Simulation summary

According to r2SCAN+rVV10, the reaction Si-OH + H2O → Si-OH + H2O of one molecule with one Si-OH bond in amorphous Si36O75H6 cell representing SiO2 with one OH per six silicon atoms (local environment of one typical 1.6 Å bond: 4 O around the attacked Si, 1 H and 1 Si on the leaving O, whose remaining bond makes 126° with that bond) (remark: the glass is a bond-switching model; other bonds change too) has a zero-point correction ΔE_ZPE for the intact molecule adjacent to the bond before reaction (vs. isolated molecule and pristine glass) of 0.15 eV.

According to ωB97M-V//r2SCAN+rVV10, the reaction Ru(EtCp)* + H2 → RuH* + EtCpH on methylated amorphous SiO2 (a model of SiOCH), with 2.8 Si-CH3 and 1.4 OH per nm², carrying the product of O-H* + Ru(EtCp)(dmpd) → O-Ru(EtCp)* + Hdmpd (A = 1.45 nm² per cell) (remark: not checked against measurements; a structure isn't fully relaxed; one patch of a glass that a learned potential made; the precursor's own reaction is doubtful; the slab may have a lower form) has a net reaction energy with reactants and products at infinite separation of 3.56 eV.

According to LDA + Kubo-Greenwood on PBEsol geometries, random substitution of nitrogen by oxygen in trigonal Ta2N [#164] (6.1 defects per 100 lattice sites, i.e. 18% of the N sublattice, static lattice, directionally averaged) (remark: not checked against measurements; the extrapolation to zero broadening is over 20% unsure; a cell changed shape, which a film might not allow) has a ρ0 of 13.5 micro-ohm cm and a ratio of residual resistivity ρ0 to defect content of 2.2 μΩ cm per % of sites.

According to DFT (r2SCAN), wurtzite GaN with 16.7% Sc on the cation sublattice (film orientation (0001), +2% biaxial strain, Ga40Sc8N48 simulation cell, one quasi-random structure) (remark: not checked against measurements) has a longitudinal acoustic velocity along c (open circuit) of 7.30 km s⁻¹.